First-principles data

At the r2SCAN+D3(BJ) level, ScGaRb2O4 in P2/m (with the lattice vectors of K2GaScO4) (remark: without LO-TO splitting) shows a highest-frequency Γ mode without LO–TO splitting of 604 1/cm.